Ni3Fe3V2 (Pmmm)
functional: r2SCAN
elastic constant (C11): 222 GPa
elastic constant (C12): 155 GPa
elastic constant (C13): 154 GPa
elastic constant (C22): 237 GPa
elastic constant (C23): 142 GPa
elastic constant (C33): 231 GPa

MgCr2O4 (Fd-3m)
functional: r2SCAN+U
mean electron effective mass: 1.30 electron masses

Ga3ZnY (I4mm)
functional: r2SCAN
computed band gap: 0.00 eV

InIr3B (R-3m)
functional: r2SCAN
computed band gap with spin-orbit coupling: 0.00 eV

Ni2BiSmO6 (R3)
functional: HSE06
remark: 4f levels left out
computed band gap: 2.01 eV

Cu2NiMn (I4/mmm)
functional: r2SCAN
states at the Fermi level: 0.38 per eV per atom

Zn2MgLa2 (P4/mbm)
functional: r2SCAN
states at the Fermi level: 0.88 per eV per atom

NiSc2P (P21/m)
functional: r2SCAN
elastic constant (C46): 3.8 GPa

CsEuB3H12 (P21212)
functional: r2SCAN shifted to the HSE06 gap
onset of direct absorption at 1 per μm: 3.47 eV
computed onset above band gap: 0.07 eV
onset of direct absorption at 10 per μm: 4.46 eV
direct absorption at 589 nm: 0.00 per μm
efficiency of an ideal solar cell 0.5 μm thick by direct absorption: 1.3 %

GaRh2La (Pmmn)
functional: r2SCAN
remark: metallic, and in good metals electrons carry most of the heat
bulk over shear modulus: 3.48
longitudinal sound speed: 3.92 km/s
transverse sound speed: 1.79 km/s
mean sound speed: 2.01 km/s
Debye temperature: 223 K
minimum lattice thermal conductivity: 0.58 W/(m K)

PtPd6Fe3 (P21/m)
functional: r2SCAN
states at Fermi level with spin-orbit coupling: 0.55 per eV per atom

Sc2MgRh5B2 (P4/mbm)
functional: r2SCAN
remark: metallic, and in good metals electrons carry most of the heat
bulk over shear modulus: 2.04
longitudinal sound speed: 6.09 km/s
transverse sound speed: 3.31 km/s
mean sound speed: 3.70 km/s
Debye temperature: 463 K
minimum lattice thermal conductivity: 1.3 W/(m K)

C18H14BrN3O2 (P-1)
functional: r2SCAN+rVV10 shifted to the HSE06 gap
refractive index at 589 nm (at 23° from a): 1.71
refractive index at 589 nm (at 35° from c): 2.02
refractive index at 589 nm (at 35° from b): 2.84

C3H7CdCl2NO2 (Pna21)
functional: r2SCAN+rVV10
nearest neighbours (N–H): 1.03 Å
nearest neighbours (H–C): 1.09 Å
nearest neighbours (C–O): 1.25 Å
nearest neighbours (Cd–O): 2.33 Å
nearest neighbours (H–Cl): 2.46 Å
nearest neighbours (Cd–Cl): 2.58 Å

RbCsSiO3 (C2/m)
functional: r2SCAN
mean Bader charge (Cs): 0.86 e
mean Bader charge (Rb): 0.86 e
mean Bader charge (Si): 3.26 e
mean Bader charge (O): -1.66 e

Li4Zn2SnGe (P-4m2)
functional: r2SCAN
formation energy: -0.35 eV per atom